With ωB97M-V//ωB97X-D3(BJ), we obtain for the gas-phase oxygen transfer OsO4 + CO → OsO3 + CO2 (remark: this method missed its lab check on transition metals' reaction enthalpies) a H(products) − H(reactants) at 298 K of -143.3 kJ mol⁻¹, a Gibbs free energy of reaction at 100 °C and 1 bar of -148.4 kJ mol⁻¹, a Gibbs free energy of reaction at 200 °C and 1 bar of -149.5 kJ mol⁻¹, a Gibbs free energy of reaction at 300 °C and 1 bar of -150.6 kJ mol⁻¹ and a Gibbs free energy of reaction at 400 °C and 1 bar of -151.6 kJ mol⁻¹.

With CCSD(T)//PBE0-D3(BJ), we obtain for the gas-phase reaction SiH3(NEt2) + HF → SiH3F + HNEt2 (remark: not checked against measurements) a molar enthalpy of reaction, Δ_rH_m, at 298 K of -82.9 kJ mol⁻¹.

Calculations on the gas-phase reaction RuO4 + SiH(OSiH3)3 → RuH(O)3(OSi(OSiH3)3) (second reactant: a molecular model of a hydride; surface modeled: silica) with PW6B95-D3(BJ)//ωB97X-D3(BJ) (remark: not checked against measurements; a species has a lower, rearranged form) yield a H(products) − H(reactants) at 298 K of -50.4 kJ mol⁻¹.

Calculations on the gas-phase reaction RhH(PF3)4 → Rh(PF3)4 + H with ωB97M(2)//PBE0-D3(BJ) (remark: not checked against measurements) yield a 298 K enthalpy of reaction of 325.8 kJ mol⁻¹.

Calculations on the bimolecular oxidative-addition reaction between MoBr₄(g) and H₂(g) producing MoH₂Br₄(g) with ωB97M-V//ωB97X-D3(BJ) (remark: this method missed its lab check on transition metals' reaction enthalpies) yield a H(products) − H(reactants) at 298 K of 157.2 kJ mol⁻¹, a Gibbs free energy of reaction at 100 °C and 1 bar of 201.5 kJ mol⁻¹, a Gibbs free energy of reaction at 200 °C and 1 bar of 213.3 kJ mol⁻¹, a Gibbs free energy of reaction at 300 °C and 1 bar of 225.1 kJ mol⁻¹ and a Gibbs free energy of reaction at 400 °C and 1 bar of 236.9 kJ mol⁻¹.

With PW6B95-D3(BJ)//ωB97X-D3(BJ), we obtain for the gas-phase oxidative addition Pt(CH3)2(cod) + H2 → PtH2(CH3)2(cod) (cod: 1,5-cyclooctadiene) (remark: the same calculation in ωB97M-V missed its lab check on transition metals' reaction enthalpies; the path may end in a higher isomer of the product) a H(products) − H(reactants) at 298 K of 73.9 kJ mol⁻¹.

Calculations on the gas-phase reaction AlEt2Cl → AlHEtCl + C2H4 with PBE0-D3(BJ) (remark: not checked against measurements) yield a molar enthalpy of reaction, Δ_rH_m, at 298 K of 139.0 kJ mol⁻¹ and a ΔS(298 K, 1 bar) for the reaction of 150 J/(mol K).

Calculations on the gas-phase reaction Hf(NHMe)(OMe)3 → HfH(OMe)3 + HN=CH2 with PBE0-D3(BJ) (remark: not checked against measurements) yield a molar enthalpy of reaction, Δ_rH_m, at 298 K of 205.2 kJ mol⁻¹ and a ΔS(298 K, 1 bar) for the reaction of 145 J/(mol K).

Calculations on the gas-phase reaction cyclo[C(CH3)CH2CH2CHCHCH] → cyclo[C(CH3)CH2CHCHCHCH] + H with optB88-vdW//PBE0-D3(BJ) yield a 298 K enthalpy of reaction of 298.1 kJ mol⁻¹.

Calculations on the gas-phase silylation reaction MoOF₄ + SiH₄ → MoO(SiH₃)F₃ + HF with PW6B95-D3(BJ)//ωB97X-D3(BJ) (remark: not checked against measurements) yield a H(products) − H(reactants) at 298 K of 87.3 kJ mol⁻¹.

With RPBE//PBE0-D3(BJ), we obtain for the gas-phase reaction BH2OCH(CH2N(CH3)2)(CH3) → CH3N(CH3)CH2CHCH2 + BH2OH (remark: not checked against measurements) a 298 K enthalpy of reaction of 56.9 kJ mol⁻¹.

Calculations on the gas-phase reaction S(NEtMe)2 → S(NHMe)(NEtMe) + C2H4 with ωB97M(2)//PBE0-D3(BJ) (remark: not checked against measurements) yield a molar enthalpy of reaction, Δ_rH_m, at 298 K of 85.5 kJ mol⁻¹.

Calculations on the gas-phase reaction Ca(OEt)2 → Ca(OH)(OEt) + C2H4 with PBE0-D3(BJ) (remark: not checked against measurements) yield a molar enthalpy of reaction, Δ_rH_m, at 298 K of 70.3 kJ mol⁻¹ and a ΔS(298 K, 1 bar) for the reaction of 144 J/(mol K).

With ωB97M(2)//PBE0-D3(BJ), we obtain for the gas-phase reaction TeBr2 + H2O → TeBr(OH) + HBr (remark: not checked against measurements) a molar enthalpy of reaction, Δ_rH_m, at 298 K of 66.8 kJ mol⁻¹.

With PW6B95-D3(BJ)//ωB97X-D3(BJ) (ωB97X-V for some structures), we obtain for the gas-phase reaction Ru(C2H5)Cp(CO)2 + SiH(NH2)3 → RuH(C2H5)(CO)2 + Si(NH2)3(cyclo[CHCHCHCHCH]) (second reactant: a molecular model of a hydride on nitride; surface modeled: silicon nitride) (remark: not checked against measurements) a H(products) − H(reactants) at 298 K of 168.3 kJ mol⁻¹.

Calculations on the gas-phase reaction CH3C(CH2)OH → CH2C(CH2)OH + H with CCSD(T)//PBE0-D3(BJ) (remark: not checked against measurements) yield a 298 K enthalpy of reaction of 377.9 kJ mol⁻¹.